DFT results

Crystal, Space group, Case, Method, Remark, Result
Si3CGe2, I-4m2, "(100) surface, 5.5 Å film, hydrogen-capped", GGA-PBEsol, -, electron affinity 3.68 eV
monoclinic ordered W0.5Mo0.5S0.5Te1.5, Cm, "nanosheet, 1 layer", vdW-DF-cx, doubtful, ionization energy 5.25 eV
(10-10)-oriented hexagonal NbMnGe surface, P-62m, 5.5 Å film, LDA, -, magnetic moment 0.41 μB per atom
(100)-oriented orthorhombic ordered Ga0.8Al0.2As surface, Imm2, 4.0 Å film, HSE06@PBE, -, electron affinity 3.44 eV